First-principles data

Within PET-OMat-S (machine-learned potential), V3W2Al (space group P4/mmm) (remark: without LO-TO splitting) is found to have a highest phonon wavenumber at q = 0 (without LO–TO splitting) of 333 1/cm.

Within GGA-PBEsol, intermetallic Gd₃CoSn (space group Pm-3m) (remark: without LO-TO splitting) is found to have a highest phonon wavenumber at q = 0 (without LO–TO splitting) of 170 1/cm.

Mg3ZnS3Te (space group Pm) was studied in r²SCAN (remark: without LO-TO splitting), where its highest phonon wavenumber at q = 0 (without LO–TO splitting) equals 342 1/cm.

intermetallic HfNb₃PtIn (space group P1) was studied in PET-MAD-S 1.6 (machine-learned potential) (remark: without LO-TO splitting), where its highest phonon wavenumber at q = 0 (without LO–TO splitting) equals 220 1/cm.

ilmenite-type ZnSnO3 (space group R-3) (+2.4% uniaxial strain along [0001]) was studied in GGA-PBEsol (remark: without LO-TO splitting), where its highest phonon wavenumber at q = 0 (without LO–TO splitting) equals 599 1/cm.

the beryllium mercury telluride BeHg₃Te₄ (space group I-42m) was studied in HSE (remark: without LO-TO splitting), where its highest phonon wavenumber at q = 0 (without LO–TO splitting) equals 421 1/cm.

the lead tin zinc telluride Pb₂SnZnTe₄ (space group Pm) was studied in GGA-PBEsol (remark: without LO-TO splitting), where its highest phonon wavenumber at q = 0 (without LO–TO splitting) equals 194 1/cm.

intermetallic Au₆LiAg (space group Cmmm) (+1.5% uniaxial strain along [010]) was studied in r²SCAN (remark: without LO-TO splitting), where its highest phonon wavenumber at q = 0 (without LO–TO splitting) equals 269 1/cm.

Within GGA-PBEsol, AlBN₂ (space group R3m) (+1.5% uniaxial strain along [0001]) (remark: without LO-TO splitting) is found to have a highest phonon wavenumber at q = 0 (without LO–TO splitting) of 1126 1/cm.

MgPbSSe (space group P-4m2) was studied in r²SCAN (remark: without LO-TO splitting), where its highest phonon wavenumber at q = 0 (without LO–TO splitting) equals 320 1/cm.

Within GGA-PBEsol, Ga₃BN₂P₂ (space group P-4m2) (remark: without LO-TO splitting) is found to have a highest phonon wavenumber at q = 0 (without LO–TO splitting) of 709 1/cm.

intermetallic LaCu₄Pd (space group F-43m) was studied in HSE (remark: without LO-TO splitting), where its highest phonon wavenumber at q = 0 (without LO–TO splitting) equals 246 1/cm.